Calculated properties

Q: What does HSE06 on r2SCAN geometries give for a Zn atom (bonded to 4 O; 3.92 Å from the defect) at interstitial H (charge -1; as H on metal; nearest metals Zn at 1.7 Å, In at 2.1 Å, In at 2.2 Å, In at 3.0 Å and In at 3.0 Å) in amorphous In-Zn oxide (In:Zn = 2:1) (remark: such values missed their lab check; a learned potential made the glass; usually not the lowest form at this charge)?
A: The C_Q(⁶⁷Zn) is 22.8 MHz.

Task: estimate the r2SCAN on r2SCAN+rVV10 geometries result for the adsorbed product of the step N-H* + SiCl4 → N-SiCl3* + HCl on AlN(10-10) with 1 ML of NH2 on Al and 1 ML of H on N (1 ML = one per top-layer atom of that element) (adsorbed at a surface density of 1.08 × 10¹⁴ per cm²) (remark: the product may have lower forms).
Answer: ΔE_vac relative to the adsorbate-free surface 1.88 eV

Task: estimate the binary-encounter-Bethe (BEB) theory on Hartree-Fock orbitals with an ωB97M-V threshold result for gaseous IrCp(vtms) (name: (cyclopentadienyl)(vinyltrimethylsilane)iridium) (remark: not checked against measurements).
Answer: total electron ionization (EI) cross-section maximum 34.2 Å² and electron energy at the ionization cross section maximum 72 eV

Q: What does r2SCAN+rVV10 give for a free-standing (-111) film of 6 cation layers cut from monoclinic (P21/c) ZrO2 (bare, doped with 2 Nd for Zr and 1 O vacancy per 44 Å² cell, dopants in the outermost cation layer) (remark: this method missed its lab check)?
A: The energy of segregation from the centre of the film (negative if favourable) is -1.200 eV per Nd.

Q: What does hybrid DFT (HSE06) give for chromium incorporated on the titanium sublattice (CrTi) in tetragonal SrTiO3 (charge -1, spin 3/2, about C1 symmetry, nucleus: Cr with 6 O at 1.97 to 1.99 Å, part of the defect and with the most spin) (remark: not checked against measurements; some of the distortion may be the host's own; its structure isn't quite that of the measured centre)?
A: The nuclear quadrupole coupling e²qQ/h of ⁵³Cr is 0.62 MHz.

Q: What does r2SCAN on r2SCAN+rVV10 geometries give for 2H-WS2 (P63/mmc) with a substitutional Mn_W density of 7.7×10²⁰ cm⁻³ (4.17% of the W sublattice) (bulk van der Waals crystal, ordered neutral dopants, lattice fixed at undoped-host r2SCAN+rVV10 values, mm2 (C2v) site, without spin-orbit coupling) (remark: not checked against measurements; another form is close in energy, and other methods may prefer it; one dopant per cell can't show mixed charge states)?
A: The host-band free-carrier density normalised to the dopant density is 0.00.

Q: What does DFT (r2SCAN) give for Hf0.5Zr0.5O2 (Pca2₁) doped with Sn at 6.25% of the cation sublattice (epitaxially strained to the (111) plane of the polar phase at +2% biaxial strain, in its own lowest-energy orientation, single Hf15Zr15Sn2O64 SQS) (remark: not checked against measurements)?
A: The min(apc, bpc, cpc) is 5.084 Å, the intermediate-length cell edge in the pseudocubic setting is 5.110 Å and the largest of the three pseudocubic cell lengths is 5.340 Å.

Q: What does PBEsol on r2SCAN geometries give for B_Ni in a-Ni55W45 (arithmetic mean over sites) (remark: not checked against measurements; a learned potential made the glass; some hops differ from the host atom's; only 2 sites gave a value; sites were chosen for an easy hop of the host's atom)?
A: The binding energy of the solute–V_Ni pair at neighbouring sites (positive = bound) is 0.16 eV.